DFT results

Formula & System & Method & Remark & Result \\
\hline
LuSi on 4H-SiC(0001) & - & r2SCAN with HSE06 band edges & this method failed its lab check & electron barrier 1.16 eV; hole barrier 1.98 eV \\
solid solution of molybdenum in silver at a temperature of 850 K & - & DFT-r2SCAN & - & free energy of segregation to grain boundaries -0.052 eV; segregation energy at the deepest site -0.066 eV; volume added per dissolved atom 1.727 Å³ \\
Si$_{0.5}$Ge$_{0.5}$/Ge(001) interface containing Li interstitials & 1.55×10¹⁴ per cm² & DFT-HSE06 & the alloy is an ordered stand-in & segregation energy (from the interior of Ge) -0.06 eV; segregation energy (from the interior of Si0.5Ge0.5) 0.10 eV; partition energy (inside Si0.5Ge0.5 less inside Ge) -0.17 eV \\
GaP(110) (F$\bar{4}$3m)/LaN(100) (Fm$\bar{3}$m) stack & - & r2SCAN+rVV10 & - & work of separation 0.95 J/m²; shortest distance across 1.98 Å; interface dipole 2.31 eV \\
a-Sr$_{0.7}$Si$_{0.3}$O$_{1.3}$/GaN & - & dielectric-dependent PBE0 & a learned potential made the glass & computed insulator gap 5.765 eV \\
a-Sc$_{0.9}$Si$_{0.1}$O$_{1.55}$/Si$_{3}$Ge & - & r2SCAN with hybrid band edges & a learned potential made the glass; this method failed its lab check & electron barrier 2.053 eV; hole barrier 3.197 eV \\
Lu3Si5 on Si(001), with segregated C & - & r2SCAN with HSE06 band edges & this method failed its lab check & electron barrier 0.02 eV; hole barrier 1.10 eV \\
interface between Ag(001) and PtCoO$_{2}$(11$\bar{2}$0) & - & r2SCAN+rVV10 & - & work of separation 1.82 J/m²; work of adhesion (at most twice the metal's surface energy) 1.82 J/m²; contact angle 66 degrees; spacing 2.05 Å \\
film of crystalline Ti$_{3}$NbN$_{4}$ on a-Al$_{2}$O$_{3}$ & - & DFT-r2SCAN & a learned potential made the glass; this method failed its lab check & effective work function 3.495 eV \\
MoSi$_{2}$ deposited on Si(100), with Ca segregation & - & r2SCAN with HSE06 band edges & this method failed its lab check & electron barrier 0.37 eV; hole barrier 0.75 eV \\
Sb(0001)/1L Bi$_{2}$Se$_{3}$ & - & r2SCAN+rVV10 & - & unrelaxed work of separation 0.263 J/m²; spacing 3.254 Å; work function of the contact 4.226 eV; change of vacuum level on adding the sheet 0.445 eV \\
Pd(100) (Fm$\bar{3}$m)/Cu$_{2}$CdSnTe$_{4}$(001) (I$\bar{4}$2m) stack & - & r2SCAN+rVV10 & this method failed a lab check: work of separation & work of separation 2.27 J/m² \\
P21/m ZrSe3(001) on Ibam Ba2ZnBi2(011) & - & r2SCAN+rVV10 with HSE06 band edges & - & valence offset (film less substrate) -1.34 eV; conduction offset (film less substrate) -0.43 eV \\
Na$_{0.5}$K$_{0.5}$NbO$_{3}$/K$_{0.5}$Ag$_{0.5}$Ta$_{0.25}$Nb$_{0.75}$O$_{3}$, pseudomorphic on K$_{0.5}$Ag$_{0.5}$Ta$_{0.25}$Nb$_{0.75}$O$_{3}$(001) & - & a dielectric-dependent hybrid+SOC & this method failed a lab check: barrier for electrons & electron barrier from the first layer into the second 0.010 eV \\
interface between Mg(0001) and ZrSi(111) & - & r2SCAN+rVV10 & - & work of separation 1.73 J/m²; work of adhesion (at most twice the metal's surface energy) 1.33 J/m²; contact angle 0 degrees; spacing 1.60 Å \\
film of largely disordered HfOs on a-HfO$_{2}$ & - & r2SCAN with HSE06 band edges & a learned potential made the glass; doubtful & hole barrier 4.065 eV \\